DFT results

r2SCAN+rVV10 predicts that pseudomorphic V on Pt(100) (2 monolayers) has a vacuum level relative to the Fermi level of 3.52 eV, a minimum interatomic distance between the first monolayer and substrate Pt of 2.63 Å, a top-layer spin magnetic moment per atom (Hirshfeld, absolute value) of 2.46 μB and a first moment of the top layer's d-projected DOS relative to EF of 0.68 eV. r2SCAN+rVV10 gives pseudomorphic Ta on Al(111) (1 monolayer) a vacuum level relative to the Fermi level of 5.81 eV, a minimum interatomic distance between the first monolayer and substrate Al of 2.80 Å, a top-layer spin magnetic moment per atom (Hirshfeld, absolute value) of 0.00 μB and a first moment of the top layer's d-projected DOS relative to EF of 0.96 eV. r²SCAN predicts that a free-standing 1.11 nm thick (111) film of Ir (Fm-3m) (5 atomic layers, with 7.8 H atoms/nm² adsorbed in an ordered layer on the top face) (remark: this method missed its lab check on elements' work functions) has a (Φ_top + Φ_bottom)/2 of 5.55 eV. rev-vdW-DF2 predicts that an adlayer of MeCp on Pt(111) (1.29 nm² cell) has a WF at 3.1 per nm² of 3.63 eV and an average Bader charge per adsorbate at a coverage of 3.1 nm⁻² of -0.08 e. r2SCAN+rVV10 gives pseudomorphic Ag/Al(111) (1 monolayer) a vacuum level relative to the Fermi level of 4.69 eV, a minimum interatomic distance between the first monolayer and substrate Al of 2.78 Å, a top-layer spin magnetic moment per atom (Hirshfeld, absolute value) of 0.00 μB and a first moment of the top layer's d-projected DOS relative to EF of -4.78 eV. r2SCAN+rVV10 gives pseudomorphic W on clean TaC(100) (2 monolayers) a vacuum level relative to the Fermi level of 4.23 eV, a minimum interatomic distance between the first monolayer and substrate C of 2.11 Å, a Bader atomic charge averaged over the first layer of 0.22 e, a top-layer spin magnetic moment per atom (Hirshfeld, absolute value) of 0.00 μB and a first moment of the top layer's d-projected DOS relative to EF of 0.13 eV. rev-vdW-DF2//r2SCAN+rVV10 gives initially unpassivated aluminum (110) surface with chlorine adsorbed to an areal density of 1.1 atoms/nm² (0.90 nm² cell) (remark: r2SCAN+rVV10 missed its lab check on level shifts) a vacuum level relative to the Fermi level of 4.76 eV and a work function change relative to the unmodified surface of 0.50 eV. rev-vdW-DF2//r2SCAN+rVV10 predicts that initially bare Ru(0001), after adsorbing 23.8 O per nm² (0.76 nm² cell) (remark: a rebuilt layer, which a real surface needn't reach; r2SCAN+rVV10 missed its lab check on level shifts; r2SCAN+rVV10's magnetism here may be an artefact) has a vacuum level relative to the Fermi level of 6.29 eV and a work function change relative to the unmodified surface of 1.05 eV. r²SCAN gives a freestanding 0.75-nm-thick (001)-oriented thin film of titanium monosilicide (Pnma) (12 atomic layers, both faces Si/Ti-terminated and cut 1.13 Å above the next Si/Ti layer) (remark: this method missed its lab check on elements' work functions) a workfunction ϕ of 3.89 eV. rev-vdW-DF2 predicts that atomic F adlayer on Al/Ni-terminated NiAl(110) (0.94 nm² cell) (remark: the surface itself rearranges; at best metastable in rev-vdW-DF2; may be far too high, as forms that rebuild the surface were set aside) has a WF at 16.0 per nm² of 5.36 eV and an average Bader charge per adsorbate at a coverage of 16.0 nm⁻² of -0.88 e. PBEsol on rescaled r2SCAN geometries predicts that a freestanding 0.99-nm-thick (110)-oriented thin film of copper dialuminide (I4/mcm) (9 atomic layers, both faces Al-terminated and cut 1.35 Å above the next Al layer, with 4.9 N atoms/nm² adsorbed in an ordered layer on the top face) (remark: this method missed its lab check on elements' work functions) has a (Φ_top + Φ_bottom)/2 of 4.43 eV. rev-vdW-DF2 gives an adlayer of atomic N on Si-terminated HfSi(210) (axes b < c < a) (1.07 nm² cell) a WF at 7.5 per nm² of 5.52 eV and an average Bader charge per adsorbate at a coverage of 7.5 nm⁻² of -1.82 e. r2SCAN+rVV10 gives pseudomorphic Rh/Pd(110) (3 monolayers) (remark: the slab's magnetism may be an artefact) a vacuum level relative to the Fermi level of 4.65 eV, a minimum interatomic distance between the first monolayer and substrate Pd of 2.71 Å, a Bader atomic charge averaged over the first layer of 0.07 e, a top-layer spin magnetic moment per atom (Hirshfeld, absolute value) of 1.02 μB and a first moment of the top layer's d-projected DOS relative to EF of -1.87 eV. RPBE on rescaled r2SCAN geometries gives a free-standing 0.44 nm diameter [001] nanowire of WSi2 (I4/mmm) (9 atoms per repeat, as W3Si6) (remark: this method missed its lab check on elements' work functions; partly reconstructed from the ideal cut) a workfunction ϕ of 4.14 eV. rev-vdW-DF2 predicts that an adlayer of TiCp on Al-terminated γ-TiAl(110) (1.37 nm² cell) (remark: at best metastable in rev-vdW-DF2; a forced packing, past saturation) has a WF at 5.8 per nm² of 3.90 eV and an average Bader charge per adsorbate at a coverage of 5.8 nm⁻² of 0.22 e. RPBE on rescaled r2SCAN geometries predicts that a freestanding nanowire (growth direction [100], diameter 0.46 nm) of dimolybdenum nitride (I4₁/amd) (6 atoms per repeat, as Mo4N2) (remark: this method missed its lab check on elements' work functions; run without spin, though it may be magnetic) has a workfunction ϕ of 3.38 eV. rev-vdW-DF2 gives an adlayer of PF3 on Al/Co-terminated CoAl(110) (0.91 nm² cell) a WF at 1.1 per nm² of 5.25 eV, an average Bader charge per adsorbate at a coverage of 1.1 nm⁻² of -0.20 e, a WF at 2.2 per nm² of 5.41 eV, an average Bader charge per adsorbate at a coverage of 2.2 nm⁻² of -0.18 e, a WF at 3.3 per nm² of 5.49 eV and an average Bader charge per adsorbate at a coverage of 3.3 nm⁻² of -0.16 e. rev-vdW-DF2 predicts that an adlayer of atomic O on Si-terminated MnP-type RhSi(011) (axes b < a < c) (1.58 nm² cell) (remark: the surface itself rearranges; at best metastable in rev-vdW-DF2; lies above a mixture of thinner and denser layers in rev-vdW-DF2; may be far too high, as forms that rebuild the surface were set aside) has a WF at 12.6 per nm² of 6.52 eV and an average Bader charge per adsorbate at a coverage of 12.6 nm⁻² of -1.42 e. r²SCAN predicts that a free-standing 0.64 nm thick (110) film of IrAl (Pm-3m) (3 atomic layers, with 7.9 O atoms/nm² adsorbed in an ordered layer on the top face) (remark: this method missed its lab check on elements' work functions) has a (Φ_top + Φ_bottom)/2 of 5.49 eV. r2SCAN+rVV10 predicts that initially unpassivated gold (100) surface with bromine adsorbed to an areal density of 8.9 atoms/nm² (1.34 nm² cell) (remark: a rebuilt layer, which a real surface needn't reach; this method missed its lab check on level shifts) has a vacuum level relative to the Fermi level of 6.18 eV and a work function change relative to the unmodified surface of 1.06 eV. RPBE on rescaled r2SCAN geometries gives a freestanding 2.96-nm-thick (100)-oriented thin film of titanium nitride (Fm3̄m) (14 atomic layers) (remark: this method missed its lab check on elements' work functions) a workfunction ϕ of 2.76 eV. r²SCAN predicts that a freestanding 0.71-nm-thick (100)-oriented thin film of cobalt disilicide (Fm3̄m) (5 atomic layers, both faces Si-terminated, with 7.1 F atoms/nm² adsorbed in an ordered layer on the top face) (remark: this method missed its lab check on elements' work functions) has a (Φ_top + Φ_bottom)/2 of 5.47 eV. PBEsol on rescaled r2SCAN geometries gives a free-standing 3.09 nm thick (10-10) film of Os (P63/mmc) (26 atomic layers, both faces Os-terminated and cut 0.79 Å above the next layer) (remark: this method missed its lab check on elements' work functions) a workfunction ϕ of 5.19 eV. rev-vdW-DF2 predicts that atomic I adlayer on Ni/Si-terminated NiSi(111) (1.16 nm² cell) has a WF at 0.9 per nm² of 5.00 eV, an average Bader charge per adsorbate at a coverage of 0.9 nm⁻² of -0.45 e, a WF at 1.7 per nm² of 5.04 eV, an average Bader charge per adsorbate at a coverage of 1.7 nm⁻² of -0.44 e, a WF at 2.6 per nm² of 5.06 eV and an average Bader charge per adsorbate at a coverage of 2.6 nm⁻² of -0.44 e.